Calculated properties

Formula	Method	Result
HfC(100) (Fm-3m)/ScB2(10-11) (P6/mmm) interface	r²SCAN+rVV10	separation work 2.21 J/m^2; closest atomic contact across the interface 1.72 Å; ΔΦ (HfC relative to ScB2) 0.34 eV
Ca2Sn(001) (Pnma) deposited on TiO2(101) (I4_1/amd)	r²SCAN+rVV10 with HSE06 band edges	valence band offset (Ca2Sn relative to TiO2) 3.46 eV; conduction band offset (Ca2Sn relative to TiO2) 0.24 eV